Calculated properties

Crystal	Case	Theory	Remark	Average Bader charge per cation in cation layer 7 from the P+ surface [e]	Average Bader charge per cation in cation layer 8 from the P+ surface [e]
a free-standing (101) film of 8 cation layers cut from polar orthorhombic (Pca21) HfO2	polar axis c, with 1 × (O replaced by 2 Cl) on each face per 36 Å² cell, faces named by its polarization as cut	r2SCAN+rVV10	not checked against measurements; the film left that phase as it relaxed, and what it became depends on the search	2.64	2.59